crystal	space group	method	modulus of rigidity (G) [GPa]	E-modulus [GPa]
silicon disulfide	Fdd2	r²SCAN+rVV10	17	41
Ti₂AgC	R-3m	r²SCAN	66	169